HSE06 gives CrAl18Y9Ca3SiO48 (P1, no. 1) a computed band gap of 1.86 eV. HSE06 gives TiFeRhAl (F-43m) a computed band gap of 1.29 eV. HSE06 predicts that Cu4Te5O12Cl4 (P4/n, no. 85) has a computed band gap of 3.61 eV. r2SCAN predicts that Li4TiIrO6 (C2) has a computed band gap of 0.26 eV.